According to PBE0-D3(BJ) on r2SCAN+rVV10 geometries, the reaction C=C + HCl → C(Cl)-CH of one molecule with one C=C bond in hydrogenated amorphous carbon (a-C:H) with 36% H (modelled as C96H54) (at one 1.34 Å bond picked for a low transition state, with the attacked C bonded to 3 C, and the double bond's other C to 1 H and 2 C at angles of 110° and 126° to the bond) (remark: the glass is a bond-switching model) has a computed gap of the cell at Γ (before the molecule comes) of 4.30 eV, a computed gap of the cell at Γ (with the molecule beside it, before it reacts) of 4.30 eV, a computed gap of the cell at Γ (at the transition state) of 2.46 eV and a computed gap of the cell at Γ (in the product) of 4.29 eV.

According to PBE0-D3(BJ) on r2SCAN+rVV10 geometries, the reaction Al-O + HCl → Al-Cl + H-O of one molecule with one Al-O bond in non-crystalline Al2SiO5 (breaking one 1.92 Å bond, chosen for its low saddle-point energy, between an attacked Al with 5 O ligands and a leaving O linking 3 Al at 124° and 127° to the bond) (remark: a learned potential made the glass) has a computed gap of the cell at Γ (before the molecule comes) of 6.62 eV, a computed gap of the cell at Γ (with the molecule beside it, before it reacts) of 6.66 eV, a computed gap of the cell at Γ (at the transition state) of 6.75 eV and a computed gap of the cell at Γ (in the product) of 6.65 eV.

At the PBE0-D3(BJ) on r2SCAN+rVV10 geometries level, the reaction Mg-O + NH3 → Mg-NH2 + H-O of one molecule with one Mg-O bond in non-crystalline CaMgSi2O6 (at one 2.19 Å bond picked as typical, with the attacked Mg bonded to 6 O, and the leaving O to 1 Si, 2 Mg and 1 Ca at angles of 93°, 113° and 138° to the bond) (remark: a learned potential made the glass) shows a computed gap of the cell at Γ (before the molecule comes) of 6.69 eV, a computed gap of the cell at Γ (with the molecule beside it, before it reacts) of 6.65 eV, a computed gap of the cell at Γ (at the transition state) of 6.39 eV and a computed gap of the cell at Γ (in the product) of 6.00 eV.

At the PBE0-D3(BJ) on r2SCAN+rVV10 geometries level, the reaction P-O + HBr → P-Br + H-O of one molecule with one P-O bond in Si32P4O74 model of phosphosilicate glass with one phosphorus atom per eight silicon atoms (attack on P in one PO4 unit, breaking a representative 1.54 Å bond to the O that bridges 1 P and 1 Si at 157°) (remark: the glass is a bond-switching model) shows a computed gap of the cell at Γ (before the molecule comes) of 7.85 eV, a computed gap of the cell at Γ (with the molecule beside it, before it reacts) of 7.38 eV, a computed gap of the cell at Γ (at the transition state) of 5.55 eV and a computed gap of the cell at Γ (in the product) of 7.55 eV.

At the PBE0-D3(BJ) on r2SCAN+rVV10 geometries level, the reaction Si-C + H2 → Si-H + H-C of one molecule with one Si-C bond in amorphous SiCN:H with a hydrogen content of 21 at.% (simulation cell Si46N32C26H28) (attack on Si bonded to 3 N and 1 C, cleaving one typical 1.9 Å bond to C that carries 1 H and 3 Si, at 87°, 123° and 136° to that bond) (remark: the glass is a bond-switching model; this glass's gap and easiest reactions may be those of defects) shows a computed gap of the cell at Γ (before the molecule comes) of 4.64 eV, a computed gap of the cell at Γ (with the molecule beside it, before it reacts) of 4.64 eV, a computed gap of the cell at Γ (at the transition state) of 4.67 eV and a computed gap of the cell at Γ (in the product) of 4.71 eV.

At the r2SCAN+rVV10 level, the reaction Si-O + CH3OH → Si-OCH3 + H-O of one molecule with one Si-O bond in non-crystalline La2Si2O7 (single typical site, bond length 1.64 Å, target Si coordination: 4 O, leaving O coordination: 1 Si and 2 La, angles to the bond at O: 95°, 118°) (remark: a learned potential made the glass) shows a computed gap of the cell at Γ (before the molecule comes) of 4.90 eV.

At the PBE0-D3(BJ) on r2SCAN+rVV10 geometries level, the reaction Si-CH3 + CH3OH → Si-OCH3 + CH4 of one molecule with one Si-CH3 bond in porous organosilicate glass (SiCOH) with a CH3:Si ratio of 2:3 (Si27C18O45H54 model) (attack on Si bonded to 3 O and 1 C, cleaving one typical 1.84 Å bond to C that carries 3 H and 1 Si, at 109°, 111° and 112° to that bond) (remark: the glass is a bond-switching model) shows a computed gap of the cell at Γ (before the molecule comes) of 7.70 eV, a computed gap of the cell at Γ (with the molecule beside it, before it reacts) of 6.80 eV, a computed gap of the cell at Γ (at the transition state) of 6.82 eV and a computed gap of the cell at Γ (in the product) of 7.66 eV.

At the PBE0-D3(BJ) on r2SCAN+rVV10 geometries level, the reaction Ge-Se + HCl → Ge-Cl + H-Se of one molecule with one Ge-Se bond in non-crystalline GeSe (for cleavage of one representative 2.4 Å bond between the attacked Ge, bound to 2 Se and 2 Ge, and the leaving Se, bridging 2 Ge at 96°) (remark: a learned potential made the glass; the highest of 2 saddles; the attacked bond doesn't fully break) shows a computed gap of the cell at Γ (at the transition state) of 1.77 eV.

At the PBE0-D3(BJ) on r2SCAN+rVV10 geometries level, the reaction Te-O + HF → Te-F + H-O of one molecule with one Te-O bond in non-crystalline TeO2 (at one 1.84 Å bond picked for a low transition state and for a low product, with the attacked Te bonded to 3 O, and the leaving O to 1 Te) (remark: a learned potential made the glass) shows a computed gap of the cell at Γ (before the molecule comes) of 4.68 eV.

According to r2SCAN+rVV10, the reaction Al-O + H2 → Al-H + H-O of one molecule with one Al-O bond in non-crystalline HfAl2O5 (breaking one 1.73 Å bond picked to give a low-energy product, where the target Al has 4 bonds to O and the outgoing O has 3 to Al, the breaking one meeting the others at 116° and 125°) (remark: a learned potential made the glass; the attacked bond doesn't fully break) has a computed gap of the cell at Γ (at the transition state) of 4.49 eV and a computed gap of the cell at Γ (in the product) of 4.44 eV.

At the PBE0-D3(BJ) on r2SCAN+rVV10 geometries level, the reaction Zn-O + CH3OH → Zn-OCH3 + H-O of one molecule with one Zn-O bond in non-crystalline InGaZnO4 (at a representative 2.01 Å Zn–O bond, attacked Zn coordinated by 4 O, leaving O by 2 Zn and 2 In at 107°, 118° and 127° to the bond) (remark: a learned potential made the glass) shows a computed gap of the cell at Γ (before the molecule comes) of 3.42 eV.

According to PBE0-D3(BJ) on r2SCAN+rVV10 geometries, the reaction Si-O + NH3 → Si-NH2 + H-O of one molecule with one Si-O bond in non-crystalline Hf2Si2O5N2 (for a typical Si–O bond of 1.6 Å, with 2 O and 2 N neighbors on the attacked Si and 1 Si and 2 Hf on the leaving O, whose other bonds make angles of 94° and 154° with this bond) (remark: a learned potential made the glass; the highest of 3 saddles; a higher saddle may lie on the way) has a computed gap of the cell at Γ (at the transition state) of 5.19 eV.

At the PBE0-D3(BJ) on r2SCAN+rVV10 geometries level, the reaction Sn-O + NH3 → Sn-NH2 + H-O of one molecule with one Sn-O bond in non-crystalline ZnSnO3 (single typical site, bond length 2.04 Å, target Sn coordination: 6 O, leaving O coordination: 2 Sn and 1 Zn, angles to the bond at O: 127°, 128°) (remark: a learned potential made the glass) shows a computed gap of the cell at Γ (before the molecule comes) of 3.13 eV, a computed gap of the cell at Γ (with the molecule beside it, before it reacts) of 3.31 eV and a computed gap of the cell at Γ (in the product) of 3.30 eV.

According to PBE0-D3(BJ) on r2SCAN+rVV10 geometries, the reaction La-O + NH3 → La-NH2 + H-O of one molecule with one La-O bond in non-crystalline La2O3 (at one representative 2.46 Å La–O bond, attacked La coordinated by 7 O, leaving O by 4 La at 104°, 106° and 135° to that bond) (remark: a learned potential made the glass; the attacked bond doesn't fully break) has a computed gap of the cell at Γ (at the transition state) of 5.73 eV and a computed gap of the cell at Γ (in the product) of 5.75 eV.

According to PBE0-D3(BJ) on r2SCAN+rVV10 geometries, the reaction In-O + HBr → In-Br + H-O of one molecule with one In-O bond in non-crystalline In2O3 (single site chosen for a low-energy TS and product: bond length 2.07 Å, In under attack bound to 5 O, departing O bound to 3 In with angles of 93° and 115° to that bond) (remark: a learned potential made the glass; the molecule splits at another bond first; the attacked bond doesn't fully break) has a computed gap of the cell at Γ (in the product) of 3.00 eV.

According to PBE0-D3(BJ) on r2SCAN+rVV10 geometries, the reaction Ge-Se + H2 → Ge-H + H-Se of one molecule with one Ge-Se bond in non-crystalline GeSe2 (at one Ge–Se–Ge linkage of 79°, 2.4 Å breaking bond selected for a low-energy final state, target Ge bonded to 4 Se, leaving Se to 2 Ge) (remark: a learned potential made the glass) has a computed gap of the cell at Γ (before the molecule comes) of 2.39 eV, a computed gap of the cell at Γ (with the molecule beside it, before it reacts) of 2.38 eV, a computed gap of the cell at Γ (at the transition state) of 1.85 eV and a computed gap of the cell at Γ (in the product) of 2.40 eV.